{"formula": "Fe-Mn compound FeMn", "sg": "Pm-3m", "xc": "LDA", "remark": "doubtful: the cells may differ in a second way, such as a distortion that only some of them made, so their differences needn't come from the stated change", "DOS within ~0.2 eV of EF [states/eV per atom]": 1.261}
{"formula": "NbTiO4", "sg": "I-4m2", "case": "(100) surface, 5.9 Å film", "xc": "PBE", "DOS within ~0.2 eV of EF [states/eV per atom]": 0.339, "spin polarisation of the electronic states near the Fermi level [%]": 24.82, "max. atomic spin moment ms [Bohr magnetons]": 0.240}